Computed values

* Sn3Se2Te in P-3m1, -1.5% biaxial strain in the (0001) plane: DFT (PBEsol) lattice constant a 4.214 Å, lattice constant c 10.64 Å, density 6.511 g/cm³, mean distance to the nearest neighbour 2.989 Å, shortest distance from Sn to its first shell of neighbours 2.966 Å, longest distance from Sn to its first shell of neighbours 3.103 Å